Crystal, Space group, Case, Method, Remark, Formation energy [eV]
BaPt2Sb2, C2/m, "neutral Ba vacancy, 40-atom cell, from the pure elements", r2SCAN+SOC, doubtful: it includes the strain energy of another functional's geometry, 3.93
NaLiBe2P2, P-3m1, "neutral sodium-on-lithium antisite defect, 54-site supercell, all Δμ = 0 relative to the elemental phases", DFT-PBEsol, -, 0.63
PdNb2S6, C2/m, "neutral vacant sulfur site (site 1 of 3), 27-site supercell, all Δμ = 0 relative to the elemental phases", rVV10, -, 2.35
Pb3SnSSe3, Amm2, "neutral Sn vacancy, 32-atom cell, from the pure elements", DFT-r2SCAN, -, 1.15
Ge7Si4C, Cm, "neutral vacant germanium site (site 6 of 7), 36-site supercell, all Δμ = 0 relative to the elemental phases", PET-MAD-S 1.6 (machine-learned potential), -, 3.23
MgCu2Zn4, I4/mmm, "neutral Cu vacancy, 28-atom cell, from the pure elements", DFT-HSE06, doubtful: it includes the strain energy of another functional's geometry, 1.05
Hf5CuSb3, P63/mcm, "neutral Hf-on-Sb antisite, 36-atom cell, from the pure elements", DFT-PBEsol, -, 1.97
Ca2InGaN2, P4mm, "neutral vacant gallium site, 24-site supercell, all Δμ = 0 relative to the elemental phases", r2SCAN+SOC, doubtful: it includes the strain energy of another functional's geometry, 2.78
Pd5HgP, P4/mmm, "neutral Pd vacancy (12-fold site), 28-atom cell, from the pure elements", r2SCAN+SOC, -, 0.97
Pt2Ni3Al5, P4/mmm, "neutral vacant nickel site (8-fold site), 40-site supercell, all Δμ = 0 relative to the elemental phases", vdW-DF2, doubtful: it includes the strain energy of another functional's geometry, 0.50
Zr3SiO8, I-42m, "neutral Zr vacancy (4-fold site), 24-atom cell, from the pure elements", optB86b-vdW, doubtful: it includes the strain energy of another functional's geometry, 16.52
TiCoPdGa, I-4m2, "neutral cobalt-on-palladium antisite defect, 32-site supercell, all Δμ = 0 relative to the elemental phases", DFT (LDA), doubtful: it includes the strain energy of another functional's geometry, 0.39
ScRhPt2, P4/mmm, "neutral vacant platinum site, 32-site supercell, all Δμ = 0 relative to the elemental phases", DFT-r2SCAN, -, 2.52
Mg3Y3PtSi2, P-62m, "neutral yttrium-on-magnesium antisite defect, 27-site supercell, all Δμ = 0 relative to the elemental phases", DFT-PBEsol, -, 0.38
NaMgIrH6, F-43m, "neutral vacant hydrogen site, 36-site supercell, all Δμ = 0 relative to the elemental phases", DFT-r2SCAN, -, 1.52
Zn3SSe2, Cm, "neutral vacant selenium site (site 4 of 4), 36-site supercell, all Δμ = 0 relative to the elemental phases", N12, doubtful: it includes the strain energy of another functional's geometry, 3.62
Ta2NbRu, Fm-3m, "neutral vacant niobium site, 32-site supercell, all Δμ = 0 relative to the elemental phases", DFT-HSE06, doubtful: it includes the strain energy of another functional's geometry, 1.75
Rb2ReFCl5, I4mm, "neutral vacant fluorine site, 36-site supercell, all Δμ = 0 relative to the elemental phases", DFT-r2SCAN, -, 4.58
SnGe2Si3N8, R-3m, "neutral germanium-on-silicon antisite defect, 28-site supercell, all Δμ = 0 relative to the elemental phases", DFT-HSE06, doubtful: it includes the strain energy of another functional's geometry, 2.53
InGa2N2As, P3m1, "neutral vacant arsenic site, 24-site supercell, all Δμ = 0 relative to the elemental phases", DFT-HSE06, doubtful: it includes the strain energy of another functional's geometry, 1.65
Sc5Ti3N8, R-3m, "neutral vacant nitrogen site (next to 4 Sc and 2 Ti), 32-site supercell, all Δμ = 0 relative to the elemental phases", r2SCAN+D3(BJ), -, 4.36
CsInBr3, R-3, "neutral indium self-interstitial, 30-site supercell, all Δμ = 0 relative to the elemental phases", MACE-MPA-0 (machine-learned potential), -, 0.46
Nb6Mo5Mn, Immm, "neutral Mn-on-Mo antisite (site 1 of 3), 24-atom cell, from the pure elements", SevenNet-l3i5 (machine-learned potential), -, 0.22
Na5PuO6, C2/m, "neutral vacant oxygen site (site 1 of 2), 36-site supercell, all Δμ = 0 relative to the elemental phases", DFT-PBEsol, -, 3.47
Nb13Rh3, Amm2, "neutral vacant niobium site (site 7 of 7), 32-atom simulation cell, Nb-rich chemical potentials", r2SCAN+D3(BJ)-ATM, doubtful: it includes the strain energy of another functional's geometry, 3.04
Zn2Cr3AlSe8, R-3m, "neutral Cu interstitial, 28-atom cell, from the pure elements", DFT-HSE06, doubtful: it includes the strain energy of another functional's geometry, 1.44
Cd3STe2, P3m1, "neutral S vacancy (site 1 of 2), 48-atom cell, from the pure elements", vdW-DF2, doubtful: it includes the strain energy of another functional's geometry, 1.77
Sn2Ge3SiN8, R3m, "neutral vacant tin site (6-fold site), 28-site supercell, all Δμ = 0 relative to the elemental phases", r2SCAN+D3(BJ), -, 6.94
YNbSn, P4/nmm, "neutral Nb-on-Y antisite, 24-atom cell, from the pure elements", DFT (LDA), doubtful: it includes the strain energy of another functional's geometry, 2.02
KCuS, P6_3/mmc, "neutral copper self-interstitial, 24-site supercell, all Δμ = 0 relative to the elemental phases", vdW-DF2, doubtful: it includes the strain energy of another functional's geometry, 2.90
ScTi2Ru3, P4/mmm, "neutral Ti-on-Ru antisite (next to 6 Ru, 4 Sc and 4 Ti), 54-atom cell, from the pure elements", DFT-HSE06, doubtful: it includes the strain energy of another functional's geometry, 2.41
Pd3Au7, C2/m, "neutral Pd vacancy (next to 12 Au), 30-atom cell, Au-rich", DFT-HSE06, doubtful: it includes the strain energy of another functional's geometry, 0.66